When FeNi2Te4 (C2/m) is calculated with rev-vdW-DF2, the cell volume per atom is 19.9 Å^3/atom. When BeCdSe2 (I-42d) is calculated with r2SCAN, the length of lattice vector a is 5.731 Å, the unit-cell parameter c is 10.80 Å, the crystallographic density Dx is 5.229 g/cm³ and the mean NN distance is 2.352 Å.